- pristine W(110) compared to a-SiO2 with a surface OH density of 4.1 per nm², initial uptake of HfCl4 after the inhibitor butyltrihydroxysilane (100 Pa; a full layer wherever it stays), precursor at 10 Pa: transition-state theory on r²SCAN+rVV10 (no better than guessing on published processes) (remark: this method missed its lab check on sticking probabilities; first steps on ideal surfaces, not a film's selectivity; one patch of a glass that a learned potential made; the limits are for a further step that takes 1 s or no time; the slab has a lower form; this approach missed its lab check on selectivity; uptake on SiO2 may be too high; uptake on W(110) is rough) lower limit of log10 of the uptake-rate ratio W(110)/SiO2 at 150 °C -41.8, lower limit of log10 of the uptake-rate ratio W(110)/SiO2 at 250 °C -34.8, lower limit of log10 of the uptake-rate ratio W(110)/SiO2 at 350 °C -30.1, maximum log10 ratio of uptake rates, W(110) over SiO2, at 150 °C (upper bound) -24.1, maximum log10 ratio of uptake rates, W(110) over SiO2, at 250 °C (upper bound) -20.5, maximum log10 ratio of uptake rates, W(110) over SiO2, at 350 °C (upper bound) -18.0